crystal	symmetry	functional	result	experiment
C9H9BrO	P2_1/c, no. 14	r2SCAN+rVV10 shifted to the HSE06 gap	long-wavelength index of refraction 1.76; high-frequency dielectric constant 3.11; index of refraction at 589 nm 1.80; Δn (long-wavelength limit) 0.089; double refraction for 589 nm light 0.099; νd 29	-
NaGaUO5	C2/c	r2SCAN shifted to the HSE06 gap + spin-orbit coupling	long-wavelength index of refraction 1.91; high-frequency dielectric constant 3.65; index of refraction at 589 nm 1.96; Δn (long-wavelength limit) 0.035; double refraction for 589 nm light 0.046; νd 24	-
LiSi2BO6	P2_1, no. 4	r2SCAN shifted to the HSE06 gap	long-wavelength index of refraction 1.54; high-frequency dielectric constant 2.37; index of refraction at 589 nm 1.55; Δn (long-wavelength limit) 0.005; double refraction for 589 nm light 0.005; νd 92	-
γ-PdCl2	-	r2SCAN+rVV10 shifted to the HSE06 gap	long-wavelength index of refraction 2.32; high-frequency dielectric constant 5.39; index of refraction at 589 nm 2.51; Δn (long-wavelength limit) 0.479; double refraction for 589 nm light 0.601; direct absorption edge (α = 1 μm⁻¹) 2.73 eV	refractive index 2.5 (monoclinic, at 589 nm, greatest principal value)
Mn5SnP6O24	P1, no. 1	r2SCAN+U shifted to the HSE06 gap	long-wavelength index of refraction 1.84; high-frequency dielectric constant 3.40; index of refraction at 589 nm 1.97; Δn (long-wavelength limit) 0.059; double refraction for 589 nm light 0.088; direct absorption edge (α = 1 μm⁻¹) 2.42 eV	-
Zn4RbAs3	P4/mmm, no. 123	r2SCAN shifted to the HSE06 gap	long-wavelength index of refraction 3.18; high-frequency dielectric constant 10.1; index of refraction at 589 nm 3.76; Δn (long-wavelength limit) 0.116; double refraction for 589 nm light 0.173; direct absorption edge (α = 1 μm⁻¹) 1.73 eV	-
Fr3TiF6	Immm	r2SCAN+U shifted to the HSE06 gap	long-wavelength index of refraction 1.57; high-frequency dielectric constant 2.47; index of refraction at 589 nm 1.58; Δn (long-wavelength limit) 0.003; double refraction for 589 nm light 0.003; direct absorption edge (α = 1 μm⁻¹) 7.40 eV	-
C9H13NO3S2	Pmn2_1, no. 31	r2SCAN+rVV10 shifted to the HSE06 gap	long-wavelength index of refraction 1.75; high-frequency dielectric constant 3.05; index of refraction at 589 nm 1.78; Δn (long-wavelength limit) 0.124; double refraction for 589 nm light 0.144; νd 31	-